{"compound": "Li3V2O5", "space_group": "C2/c", "method": "r2SCAN+U", "maximum local moment m_max [μ_B]": 1.46, "Js [T]": 0.00, "energy of the lowest non-ferromagnetic order relative to the ferromagnetic state [meV per magnetic atom]": -23.9}
{"compound": "LuCoB4", "space_group": "Cmcm", "method": "r²SCAN", "formation energy per atom [eV atom⁻¹]": -0.58}
{"compound": "KF3", "space_group": "Im-3", "system": "no spin", "method": "GGA-PBE", "formation energy per atom [eV atom⁻¹]": -1.16}
{"compound": "VRe2Al", "space_group": "Fm-3m", "method": "r²SCAN", "bulk modulus K [GPa]": 274}